At the r²SCAN+rVV10 level, a surface Mo atom (bonded to H and 10 Mo, and to C and Pt of the adsorbate; 0.1 Å above the adsorbate-free surface's top heavy atom; one of 2 alike) beside intact adsorbed Pt(MeCp)Me3 on pristine molybdenum (110) substrate (at a coverage of 0.89/nm²) (remark: partly dissociated, with a bond stretched by over 18%) shows a Mo–H bond length of 2.03 Å, a shortest Mo–Mo bond of 2.72 Å, a maximum Mo–Mo bond length of 3.20 Å, a length of the Mo-C bond to the adsorbed species of 2.50 Å and a length of the Mo-Pt bond to the adsorbed species of 2.99 Å.